{"compound": "Pd14AgSn", "space_group": "P4/mmm", "method": "r2SCAN", "average volume per atom [Å³/atom]": 15.3}
{"compound": "MgBeSi2P4", "space_group": "I-4", "method": "r²SCAN+rVV10", "elongation of the equilibrium crystal shape": 1.11, "equilibrium crystal shape (ECS) flatness": 1, "weighted surface energy of the Wulff shape [J/m^2]": 1.11, "formation energy E_f of 5 nm NPs [eV per atom]": -0.265}
{"compound": "Ta3B2", "space_group": "P4/mbm", "system": "(001) surface", "method": "r2SCAN", "surface energy per unit area [J/m^2]": 3.84}
{"compound": "SrPd2Tl2(302) surface", "space_group": "Pnma", "method": "r2SCAN", "surface energy per unit area [J/m^2]": 0.70}
{"compound": "Hf2SiAs3", "space_group": "P-4m2", "method": "r2SCAN", "ΔEf [eV per atom]": -0.80}
{"compound": "ScZr2Sn", "space_group": "Cmcm", "method": "r2SCAN", "weighted surface energy of the Wulff shape [J/m^2]": 1.43, "Wulff area ratio A_{hkl}/A_total for the dominant form [%]": 24, "equilibrium crystal shape (ECS) flatness": 1.096, "elongation of the equilibrium crystal shape": 1.05, "degree of sphericity of the equilibrium crystal habit": 0.94, "formation energy E_f of 5 nm NPs [eV per atom]": -0.153}
{"compound": "Au9Si2O8(NO3)", "space_group": "P1", "method": "r2SCAN", "ρ_calc [g cm⁻³]": 9.01, "ΔE vs. competing phases [meV/atom]": 230, "cohesive energy (E_coh) [eV per atom]": 3.95, "D(EF) [per eV per atom]": 0.15}
{"compound": "Ta3Ge2", "space_group": "P4/mbm", "method": "r2SCAN", "average vacancy-set energy [eV]": 0.61}